Simulation summary

triclinic ordered Ge0.625Si0.375S2 (P1, #1) by r2SCAN+rVV10 => lowest Γ-point optical vibrational wavenumber 12 cm⁻¹, highest zone-centre phonon wavenumber with the longitudinal-optical (LO) correction 585 cm⁻¹, highest principal value of the static permittivity tensor ε(0) 6.8
cubic PtSiS (P213, #198), temperature: 300 by r2SCAN+rVV10 => c-axis lattice thermal conductivity at 300 K from the Boltzmann transport equation with r2SCAN 44.53 W m⁻¹ K⁻¹
monoclinic tetraarsenic pentasulfide (As4S5) (P21/m, #11) by r2SCAN+rVV10 => bulk elastic modulus 14 GPa
(011) triclinic C2H6B2F2 surface (P-1, #2) by r2SCAN+D4 => surface energy per unit area 0.09 J/m^2